Al$_{8}$C$_{3}$N$_{4}$ (R$\bar{3}$m) was studied in vdW-DF-cx, where its average DOS within approximately ±0.4 eV of the Fermi level equals 0.092 states/eV per atom.

Within OFR2, Ta substituting for Ti in TiNiGe (P4/nmm) (substitution level 1/8) is found to have an average DOS within approximately ±0.4 eV of the Fermi level of 0.575 states/eV per atom.